Task: estimate the DFT (r2SCAN) result for KMnS2 (P-1).
Answer: cell volume per atom 26 Å³/atom

Task: estimate the r2SCAN+U result for calcium ferrite (CaFe2O4) (Cmcm, #63).
Answer: saturation magnetization 0.00 T and E(lowest non-FM order) − E(FM) -110 meV per magnetic atom